Formula & Symmetry & Functional & Net moment [μB per atom] \\
\hline
Mg$_2$ScY & P4/mmm, No. 123 & r2SCAN & 0.06 \\
Cu$_3$LuBa$_2$O$_6$ & P4/mmm, No. 123 & r2SCAN & 0.00 \\
Fe$_6$CN & R$\bar{3}$, No. 148 & r2SCAN & 1.80 \\
Cr2As3 & C2/m & r2SCAN & 0.00 \\
ZrMnBr$_6$ & P$\bar{3}$1c, No. 163 & r2SCAN+U+rVV10 & 0.00 \\
Mn$_5$CsSe$_8$ & C2/m, No. 12 & r2SCAN & 1.43 \\
OsTiLi$_2$O$_6$ & R3, No. 146 & r2SCAN & 0.00 \\
RuTaS$_4$ & Pmn2$_1$, No. 31 & r2SCAN+rVV10 & 0.00 \\
V$_2$ScB$_6$ & P6/mmm, No. 191 & r2SCAN & 0.00 \\
MnAg$_2$Cs$_2$Br$_6$ & R$\bar{3}$m, No. 166 & r2SCAN+U+rVV10 & 0.00 \\
IrCoTi$_2$ & Fm$\bar{3}$m, No. 225 & r2SCAN & 0.42 \\
PuCs$_2$O$_5$ & P4/mmm, No. 123 & r2SCAN+rVV10 & 0.00 \\
IrRuS$_4$ & P2$_1$/c, No. 14 & r2SCAN & 0.06 \\
Ag$_3$Ca$_2$Cl$_8$ & C2/m, No. 12 & r2SCAN+rVV10 & 0.00 \\
CuAgF$_4$ & I4/mcm, No. 140 & r2SCAN+U & 0.00 \\
MgPtSbO6 & P-31c & r2SCAN & 0.11 \\
Pd$_2$NiAgO$_6$ & C2/m, No. 12 & r2SCAN+U & 0.10 \\
Ra2Fe2O5 & P4/mmm & r2SCAN+U & 0.00 \\
Pt$_3$PdRu$_2$ & P4/mmm, No. 123 & r2SCAN & 0.28 \\
Ni$_2$Eu & Fd$\bar{3}$m, No. 227 & r2SCAN & 2.24 \\
Co$_{13}$Fe$_4$Y$_2$ & R3m, No. 160 & r2SCAN & 1.69 \\
Y3Cu3Zn & C2/m & r2SCAN & 0.03 \\
Mn$_2$TlSe$_4$ & P2/m, No. 10 & r2SCAN+rVV10 & 1.00 \\
PaLi$_2$Se$_3$ & Immm, No. 71 & r2SCAN+rVV10 & 0.00 \\